[r2SCAN on r2SCAN+rVV10 geometries] Si(100)-(2×1), with one OH and one H on each dimer, and every OH on the same side of the row, surface Si atom (bonded to 2 Si, and to N and F of the adsorbate; 2.9 Å below the adsorbate-free surface's top heavy atom) beside reacted NF3 (split into N (on Si) and 3 × F (on Si)), coverage 0.85 per nm² (remark: other products may be lower): ground-state q_Bader(Si) = 1.22 e, Bader atomic charge q(Si) in the core-hole final state, hole charge counted = 0.63 e
[r2SCAN on r2SCAN+rVV10 geometries] amorphous SiO2 with a surface Si-CH3 density of 4.1 nm⁻², surface Si atom (bonded to 2 O and C, and to O of the adsorbate; 1.8 Å below the adsorbate-free surface's top heavy atom) beside reacted acetic acid (turned into C3H7O2 (with CH3 from the slab, on Si)), surface coverage 0.69 nm⁻² (remark: one small patch, and a learned potential made the glass; other products may be lower): ground-state q_Bader(Si) = 3.12 e, Bader atomic charge q(Si) in the core-hole final state, hole charge counted = 3.02 e